Calculated properties

With GGA-PBEsol, we obtain for La-doped tetragonal (P42/nmc) ZrO$_{2}$ with La on 6.25% of cation sites and compensating vacancies on 1.56% of O sites (film constrained in plane to the (111) net of the polar phase, biaxially strained by -2%, own lowest-energy orientation, alloy modeled by one Zr$_{30}$La$_{2}$O$_{63}$ SQS) (remark: the same calculation in r2SCAN+rVV10 missed its lab check; functionals disagree widely) an average low-frequency dielectric constant at constant strain of 119.4, a zero-frequency out-of-plane permittivity, strain-clamped, with the fourfold axis roughly 55° from the film normal of 209.6, a lowest principal static dielectric constant at constant strain of 24.0, an intermediate principal value of the clamped static dielectric tensor of 47.2 and a largest principal static dielectric constant at fixed strain of 286.9. Calculations on the perovskite polymorph of BaZrO$_{3}$ ((001) film at +3% biaxial strain, space group Ima2, pseudocubic axes a ≤ b, single domain at 0 K and fixed strain) with DFT-LDA (remark: not checked against measurements; functionals disagree on how polar it is; the cell is polar, so this may be a frozen ferroelectric's response; its symmetry isn't settled) yield an average total (electronic + ionic) dielectric constant of 186, a through-thickness static relative permittivity of 36.9, a static dielectric constant ε$_{0}$ in the a direction of 260, a b-axis static k value of 260 and a c-axis static κ of 36.9. Calculations on (La, Mo)-codoped t-ZrO$_{2}$ (P42/nmc) with dopants on 6.25% and 3.12% of cation sites, respectively (relaxed lattice parameters and positions (zero stress), one Zr$_{29}$La$_{2}$MoO$_{64}$ SQS, no configurational averaging) with HSE (remark: the same calculation in r2SCAN+rVV10 missed its lab check) yield an average low-frequency dielectric constant at constant strain of 42.9, a lowest principal static dielectric constant at constant strain of 23.4, an intermediate principal value of the clamped static dielectric tensor of 49.3 and a largest principal static dielectric constant at fixed strain of 56.1. Calculations on Y-substituted m-phase HfO$_{2}$ (P21/c) with an Y cation fraction of 6.25% and a compensating O-vacancy fraction of 1.56% (film constrained in plane to the (001) net of the polar phase, biaxially strained by 0%, own lowest-energy orientation, alloy modeled by one Hf$_{30}$Y$_{2}$O$_{63}$ SQS) with r²SCAN+rVV10 (remark: not checked against measurements) yield an average low-frequency dielectric constant at constant strain of 17.1, a static κ normal to the film at fixed strain, long axis out-of-plane, 2-fold axis in-plane of 14.7, a mean high-frequency relative permittivity of 4.54, a lowest principal static dielectric constant at constant strain of 14.3, an intermediate principal value of the clamped static dielectric tensor of 18.3 and a largest principal static dielectric constant at fixed strain of 18.8. Calculations on P42/nmc ZrO$_{2}$ containing 6.25 cation% La, 3.12 cation% Ti and compensating vacancies on 1.56% of O sites (relaxed lattice parameters and positions (zero stress), one Zr$_{29}$La$_{2}$TiO$_{63}$ SQS, no configurational averaging) with DFT-LDA (remark: the same calculation in r2SCAN+rVV10 missed its lab check) yield an average low-frequency dielectric constant at constant strain of 39.6, a lowest principal static dielectric constant at constant strain of 25.1, an intermediate principal value of the clamped static dielectric tensor of 42.6 and a largest principal static dielectric constant at fixed strain of 51.0. With DFT-LDA, we obtain for Ce-doped tetragonal Hf$_{0.5}$Zr$_{0.5}$O$_{2}$ (P42/nmc) with 12.5% of the cation sites substituted (relaxed lattice parameters and positions (zero stress), one Hf$_{14}$Zr$_{14}$Ce$_{4}$O$_{64}$ SQS, no configurational averaging) (remark: the same calculation in r2SCAN+rVV10 missed its lab check) an average low-frequency dielectric constant at constant strain of 41.2, a lowest principal static dielectric constant at constant strain of 23.9, an intermediate principal value of the clamped static dielectric tensor of 47.6 and a largest principal static dielectric constant at fixed strain of 52.0. Calculations on C-substituted perovskite SrTiO$_{3}$ (1 C on Ti sites per 4 formula units) (stress-free, space group P1, pseudocubic axes a ≤ b ≤ c, single domain at 0 K and fixed strain) with DFT-LDA (remark: the same calculation in r2SCAN+rVV10 missed its lab check; the cell is polar, so this may be a frozen ferroelectric's response; omits the quantum motion that keeps real SrTiO3 non-polar) yield an average total (electronic + ionic) dielectric constant of 45.0, a static dielectric constant ε$_{0}$ in the a direction of 29.4, a b-axis static k value of 47.2 and a c-axis static κ of 58.3. With r²SCAN, we obtain for Hf$_{0.5}$Zr$_{0.5}$O$_{2}$:Ba (Pca2₁, 3.12% cation-site substitution, 1.56% of O sites vacant for charge balance) (relaxed lattice parameters and positions (zero stress), one Zr$_{16}$Hf$_{15}$BaO$_{63}$ SQS, no configurational averaging) an average low-frequency dielectric constant at constant strain of 24.1, a static k value along the long a-axis at fixed strain of 21.1, an ε$_{b}$ at fixed strain (static) of 25.4 and a static relative permittivity ε$_{r}$ along the polar c-axis at constant strain of 25.8.